hybrid DFT (HSE06) gives Al on Ga's site near the interface of amorphous Al2O3 on amorphous InGaZnO4 (1.1 Å into the amorphous InGaZnO4 from interface 1, at a site bonded to 4 O) (remark: one site in one model; the glass itself may hold the carrier; this method missed its lab check; includes rebonding) an optical (vertical) transition level ε<sub>opt</sub>(+1→0) with respect to the valence band maximum of amorphous InGaZnO<sub>4</sub> of 2.56 eV, a Franck-Condon relaxation energy in charge state 0 after the vertical transition from +1 of 1.58 eV and a configuration coordinate displacement ΔQ for the +1/0 transition of 6.8 amu^½ Å.

hybrid DFT (HSE06) gives near-interface N_O in an a-SiO<sub>2</sub>/a-InGaZnO<sub>4</sub> stack (site in the amorphous InGaZnO<sub>4</sub> film, 3.0 Å off interface 1, bonds to 1 gallium, 1 indium and 2 zinc) (remark: one site in one model; a metastable level; the glass itself may hold the carrier; not converged with the cell's size; this method missed its lab check; includes rebonding) an optical (vertical) transition level ε<sub>opt</sub>(0→-1) with respect to the valence band maximum of amorphous InGaZnO<sub>4</sub> of 3.65 eV, a Franck-Condon relaxation energy in charge state -1 after the vertical transition from 0 of 1.90 eV, an optical (vertical) transition level ε<sub>opt</sub>(-1→0) with respect to the valence band maximum of amorphous InGaZnO<sub>4</sub> of 0.71 eV, a Franck-Condon relaxation energy in charge state 0 after the vertical transition from -1 of 1.04 eV and a configuration coordinate displacement ΔQ for the 0/-1 transition of 15.0 amu^½ Å.